Computed values

| crystal | symmetry | case | functional | remark | Fermi contact term for ⁶⁹Ga [MHz] | Ga-69 dipolar hyperfine constant A_dip (A∥ = A_iso + 2A_dip) [MHz] |
|---|---|---|---|---|---|---|
| wurtzite GaN | P63mc | Be on Ga's site next to Mg on Ga's site, charge -1, spin 1/2, about C1 symmetry, nucleus: Ga with 4 N at 1.93 to 1.97 Å, 1.97 Å from the atom with the most spin | DD-PBE0 on HSE06 geometries | the isotropic part lacks core polarization | -91.9 | 2.13 |